- amorphous 5:1:6 indium-gallium-zinc oxide, O atom (bonded to 2 In and 2 Zn; 3.44 Å from the defect) at an O vacancy with one H 2.4 Å away (charge -1; as H on metal; the missing O was bonded to 1 In and 2 Zn; the metals nearest to the vacant site are Zn at 1.5 Å, Zn at 1.6 Å, In at 2.4 Å, Zn at 2.8 Å and Zn at 2.9 Å): r²SCAN (remark: not checked against measurements; a learned potential made the glass; it may ionize in a larger cell; metals trap two of the electrons, and in HSE06 such forms are almost never as stable as charge +1; without the cell's charged background, about 0.2 eV higher per unit of positive charge; with the core hole its sign may differ) initial-state O 1s binding-energy shift (relative to its element's mean in the defect-free film) 0.23 eV, initial-state O 1s binding-energy shift (relative to the same atom without the defect) -0.10 eV
- cubic Y2O3 (space group Ia-3), (N_O + F_O) complex, charge +1, spin 1/2, about C1 symmetry, nucleus: Y with 4 O at 2.16 to 2.30 Å, 1 N at 2.31 Å and 1 F at 2.53 Å, 2.31 Å from the atom with the most spin: PBEsol on HSE06 geometries net spin on the atom (in its Voronoi cell) -0.004 electrons
- Si2CN4 (space group Aea2), Sn_C: HSE (remark: this charge state isn't settled) distance from the Sn atom to its nearest neighbour, N (charge +2) 1.91 Å, displacement of the Sn atom from the lattice site (charge +2) 1.73 Å, distance from the Sn atom to its nearest neighbour, N (charge 0) 1.85 Å, displacement of the Sn atom from the lattice site (charge 0) 0.59 Å, distance from the Sn atom to its nearest neighbour, N (charge -1) 1.92 Å, displacement of the Sn atom from the lattice site (charge -1) 0.86 Å
- O diffusion along the coincidence interface of Cu(111) with O-terminated α-quartz SiO2(0001), coincidence-site match of 4:1 surface cells, θ = 0°, SiO2 strain 2.8%, 2.8%: GGA-PBEsol (remark: the same calculation in r2SCAN missed its lab check; an idealized interface) energy of the substitutional O above the most stable state of O there 0.06 eV, energy of the interstitial O above the most stable state of O there 0.00 eV
- Nb segregated to the coincidence interface between Cu(111) and Ru(0001), area per solute 0.72 nm², surface cell ratio 13:12, relative rotation 16.1°, residual Ru strain -2.7% / -2.7%: RPBE (remark: not checked against measurements; an idealized interface, with no sites tried inside the Ru) segregation energy from a substitutional site in bulk Cu (negative if bound) (most stable site) -1.27 eV
- the reaction Ir(CH2CHCHCH2)(Cp)* → Ir(cyclo[CCHCHCHCH])(CH2CHCHCH2)* + H* on Ir(211) precovered with 7.7 NH per nm², 1.82 nm² cell: harmonic transition-state theory on optB88-vdW//rev-vdW-DF2 (remark: the same calculation in rev-vdW-DF2 missed its lab check on clean surfaces' barriers; any barrier to entering the layer is left out; may be too fast, as any rise to the separated fragments isn't counted) log10 of the reaction probability per collision from the gas (300 °C, if the layer doesn't block it) 0.0
- low quartz (SiO2), (As_Si + Al_Si) complex, overall spin moment 0 μB when the defect charge is 0, 1 μB when it is -1: DD-r2SCAN (remark: one charge is never the lowest (negative U)) mass-weighted displacement ΔQ between the charge states (0/-1) 5.05 amu^½ Å, largest displacement of an atom between the charge states (0/-1) 0.59 Å
- reaction TaHCp2* → TaCp2* + H* on N-terminated ε-TaN(10-11): harmonic transition-state theory on RPBE//rev-vdW-DF2 (remark: an adsorbate's ring lies on the surface, and has nearly left its metal) log10 of the forward rate constant in s⁻¹ (200 °C) 8.5, log10 of the forward rate constant in s⁻¹ (300 °C) 9.4, log10 of the forward rate constant in s⁻¹ (400 °C) 10.0